First-principles data

| crystal | case | method | remark | result |
|---|---|---|---|---|
| H/Si(100)-(2×1) with H-Si-Si-H dimers | etch step H(g) → H (on the site's neighbour Si), with the surface's Si-Si parted (the first reaction of H• near the Si-Si back bond of (*Si)2(*SiH)SiH; biaxially strained by +2%), in-plane cell area of 1.23 nm² | r2SCAN+rVV10 | - | ZPE correction to ΔE_rxn (product relative to separated reactants) 0.19 eV |
| otherwise bare Ge(001)-(2×1) strained −3.0% in plane | reaction SiH2* → SiH* + H* (decomposition of an adsorbed fragment; the group's H moves to a surface Ge atom that is bonded to its site) bridging neighbouring atoms of two dimers in one row (Ge and Ge), surface supercell of 2.41 nm² | r2SCAN+rVV10 | a state with two lone dangling bonds may have a lower, spin-polarized form | zero-point energy correction to the reaction energy -0.03 eV |
| otherwise clean Si(001)-(2×1) surface whose top layer is Ge | reaction CH2CH(CH3)2* → H* + CH2C(CH3)2(g) (β-hydride elimination; the group's β H atom goes to a surface Ge atom that is two bonds from its site) at the two atoms of one dimer (Ge-CH2CH(CH3)2 and Ge-H), simulation cell of area 2.36 nm² | r2SCAN+rVV10 | a state with two lone dangling bonds may have a lower, spin-polarized form | zero-point correction to ΔE_rxn to the separated products -0.13 eV |
| hydroxyl-terminated hexagonal La₂O₃(0001) with a surface OH density of 10.0 nm⁻² | reaction O-AlCl2* + H2O → O-AlCl(OH)* + HCl (co-reactant's ligand exchange; following O-H* + AlCl3 → O-AlCl2* + HCl; the grafted Al is bonded to one O and one OH of the surface), surface supercell of 1.20 nm² | r2SCAN+rVV10 | other bonds change too | zero-point vibrational contribution to the energy of reaction, from isolated reactants to isolated products -0.07 eV |
| hydroxylated bixbyite In₂O₃(111) with 3.4 bridging OH/nm² | reaction O-H* + (O)2InMe* → (O)3In* + CH4 (later ligand exchange; following O-H* + InMe3 → O-InMe2* + CH4 and then O-H* + O-InMe2* → (O)2InMe* + CH4; the grafted In is bonded to three O of the surface), surface supercell of 1.78 nm² | r2SCAN+rVV10 | charge probably enters the slab's conduction band, so it's sensitive to the k-mesh and method; may be largely strain | change in the reaction energy on including ZPE, with the products fully separated -0.06 eV |